DFT results

PtGaAl [F-43m], pair: Al Ga; a learned potential; minimum energy cost of exchanging two atoms (MLIP) -0.01 eV; energy above this structure of the most favorable alternative small-cell ordering from a machine-learned interatomic potential -6 meV per atom
CrFe2Co2B5 [P21/m], pair: Co Fe; a learned potential; minimum energy cost of exchanging two atoms (MLIP) 0.09 eV; energy above this structure of the most favorable alternative small-cell ordering from a machine-learned interatomic potential 1 meV per atom
CuFeO(PO4) [C2/c], pair: Cu Fe; a learned potential; minimum energy cost of exchanging two atoms (MLIP) 0.61 eV; energy above this structure of the most favorable alternative small-cell ordering from a machine-learned interatomic potential 30 meV per atom
AgSiBO4 [R-3m], pair: B Si; a learned potential; minimum energy cost of exchanging two atoms (MLIP) 1.00 eV; energy above this structure of the most favorable alternative small-cell ordering from a machine-learned interatomic potential 14 meV per atom